Computed values

* monoclinic hafnium(IV) oxide, Hf-site Sn paired with Hf-site Sc, charge 0, spin 1/2, about C1 symmetry, nucleus: O with 3 Hf at 2.04 to 2.19 Å, 2.69 Å from the atom with the most spin: r²SCAN on HSE06 geometries local spin population from Voronoi analysis 0.076 electrons